Computed values

LDA gives MgPtPd2 (P4/mmm) (+2% biaxial strain in the (001) plane) a volume of 14.7 Å³ per atom.
rev-vdW-DF2 predicts that Pd5Rh (P4/mmm, No. 123) has a volume of 14.7 Å³ per atom.